Computed values

## non-crystalline SiO2 with 4.1 surface OH groups per square nanometer, H2 adsorbed on a full inhibitor layer of trimethoxy(phenyl)silane (bound by SiPh(OMe)3 + H* → SiC8H11O2* + CH4O; 2.1 per nm²), 1.45 nm² cell
transition-state theory on HSE06-D3(BJ)//r2SCAN+rVV10 results
remark: r2SCAN+rVV10 missed its lab check on layers' densities and losses; one patch of a glass that a learned potential made; the slab has a lower form
log10 of the molecular desorption rate constant in s⁻¹ at 150 °C: 12.3
log10 of the molecular desorption rate constant in s⁻¹ at 250 °C: 12.3
log10 of the molecular desorption rate constant in s⁻¹ at 350 °C: 12.2
log10 of the molecular desorption rate constant in s⁻¹ at 450 °C: 12.1